Calculated properties

When Si substituting for Ga in In5GaP2As4 (P3m1) (1 in 4) is calculated with HSE12 (remark: doubtful), the M_tot per cell is 0.000 μB and the maximum local spin moment is 0.000 μB.
When iodine incorporated on the selenium sublattice in kesterite CZTSe (I-4) (1 in every 20 substituted) is calculated with r2SCAN+D3(BJ) (remark: doubtful), the M_tot per cell is 0.250 μB and the maximum local spin moment is 0.042 μB.